native copper oxide modeled as Cu₂O(100) with 5.6 bridging OH nm⁻², tetrakis(dimethylamido)hafnium adsorbed on a full inhibitor layer of 3-hexyne (bound by hexyne + H* → C6H11*; 2.8 per nm²), less one molecule per cell,, 1.43 nm² cell, gas at 10 Pa / transition-state theory on optB88-vdW//r2SCAN+rVV10 (remark: not checked against measurements; with estimated vibrations) / log10 of the equilibrium fractional coverage by the intact molecule, ignoring reactions (250 °C): -5.8
pristine Mo(110), bis(tert-butylimido)bis(dimethylamido)molybdenum adsorbed on a full inhibitor layer of acetic acid (bound by AcOH → C2H3O* + O* + ½ H2; 3.9 per nm²), 1.54 nm² cell, gas at 10 Pa / transition-state theory on r2SCAN+rVV10 (remark: not checked against measurements; with estimated vibrations) / log10 of the equilibrium fractional coverage by the intact molecule, ignoring reactions (250 °C): -6.9
amorphous Ta₂O₅ surface with an OH density of 4.7 nm⁻², bis(ethylcyclopentadienyl)ruthenium adsorbed on a full inhibitor layer of ethanol (bound by EtOH + OH* → C2H5O* + H2O; 4.7 per nm²), less one molecule per cell,, 1.27 nm² cell, gas at 10 Pa / transition-state theory on HSE06-D3(BJ)//r2SCAN+rVV10 (remark: not checked against measurements; one patch of a glass that a learned potential made; the slab has a lower form; with estimated vibrations) / log10 of the equilibrium fractional coverage by the intact molecule, ignoring reactions (250 °C): -6.2
pristine W(110), tetrakis(dimethylamido)hafnium adsorbed on a full inhibitor layer of ethanethiol (bound by EtSH → C2H5S* + ½ H2; 6.1 per nm²), 1.48 nm² cell, gas at 10 Pa / transition-state theory on r2SCAN+rVV10 (remark: not checked against measurements; with estimated vibrations) / log10 of the equilibrium fractional coverage by the intact molecule, ignoring reactions (250 °C): -10.8
amorphous TiO₂ surface with an OH density of 4.1 nm⁻², bis(ethylcyclopentadienyl)ruthenium adsorbed on a full inhibitor layer of pyridine (bound by pyridine + H* → C5H6N*; 1.4 per nm²), less one molecule per cell,, 1.46 nm² cell, gas at 10 Pa / transition-state theory on HSE06-D3(BJ)//r2SCAN+rVV10 (remark: not checked against measurements; one patch of a glass that a learned potential made; with estimated vibrations) / log10 of the equilibrium fractional coverage by the intact molecule, ignoring reactions (250 °C): -4.3
pristine Co(0001), tricarbonyl(trimethylenemethane)ruthenium adsorbed on a full inhibitor layer of (dimethylamino)trimethylsilane (bound by SiMe3(NMe2) → SiC5H14N* + ½ H2; 2.0 per nm²), 1.47 nm² cell, gas at 10 Pa / transition-state theory on rev-vdW-DF2//r2SCAN+rVV10 (remark: not checked against measurements; it binds more strongly between the inhibitors; rates may be too high at low temperature; with estimated vibrations) / log10 of the equilibrium fractional coverage by the intact molecule, ignoring reactions (250 °C): -9.0
amorphous Si3N4 with 4.3 NH2 and 4.3 NH per nm², MoCl5 adsorbed on a full inhibitor layer of 2,2,6,6-tetramethyl-3,5-heptanedione (enol) (bound by Hthd + NH2* → C11H19O2* + NH3; 1.7 per nm²), 1.16 nm² cell, gas at 10 Pa / transition-state theory on r2SCAN+rVV10 (remark: not checked against measurements; its electronic state is in doubt; one patch of a glass that a learned potential made; the slab has a lower form; with estimated vibrations) / log10 of the equilibrium fractional coverage by the intact molecule, ignoring reactions (400 °C): -7.6
amorphous SiO₂ surface with an OH density of 4.1 nm⁻², tris(acetylacetonato)iridium adsorbed on a full inhibitor layer of (dimethylamino)trimethylsilane (bound by SiMe3(NMe2) + H* → SiC3H9* + C2H7N; 2.8 per nm²), 1.45 nm² cell, gas at 10 Pa / transition-state theory on optB88-vdW//r2SCAN+rVV10 (remark: not checked against measurements; crowded by its periodic images; one patch of a glass that a learned potential made; the slab has a lower form; with estimated vibrations) / log10 of the equilibrium fractional coverage by the intact molecule, ignoring reactions (250 °C): -4.0
bare Cu(111), tetrakis(dimethylamido)hafnium adsorbed on a full inhibitor layer of methanesulfonic acid (bound by MeSO3H → CH3SO3* + ½ H2; 5.4 per nm²), 1.48 nm² cell, gas at 10 Pa / transition-state theory on r2SCAN+rVV10 (remark: not checked against measurements; the reference layer relaxed to a lower form; with estimated vibrations) / log10 of the equilibrium fractional coverage by the intact molecule, ignoring reactions (250 °C): -9.9
pristine Ru(0001), H2 adsorbed on a full inhibitor layer of 3-hexyne (bound by hexyne → C6H9* + ½ H2; 3.2 per nm²), 1.57 nm² cell, gas at 10 Pa / transition-state theory on optB88-vdW//r2SCAN+rVV10 (remark: r2SCAN+rVV10 missed its lab check on layers' densities and losses) / log10 of the equilibrium fractional coverage by the intact molecule, ignoring reactions (250 °C): -6.5
unpassivated, adsorbate-free p(2x2) Si₀.₅Ge₀.₅(100) with buckled surface dimers, GeH4 adsorbed, 1.22 nm² cell, gas at 10 Pa / transition-state theory on optB88-vdW//r2SCAN+rVV10 (remark: not checked against measurements; one random arrangement of the alloy) / log10 of the equilibrium fractional coverage by the intact molecule, ignoring reactions (250 °C): -7.1
amorphous Al₂O₃ surface with an OH density of 7.2 nm⁻², H2O adsorbed on a full inhibitor layer of acetic acid (bound by AcOH + OH* → C2H3O2* + H2O; 5.4 per nm²), 1.11 nm² cell, gas at 10 Pa / transition-state theory on r2SCAN+rVV10 (remark: this method missed its lab check on layers' densities and losses; one patch of a glass that a learned potential made; the slab has a lower form) / log10 of the equilibrium fractional coverage by the intact molecule, ignoring reactions (250 °C): -3.3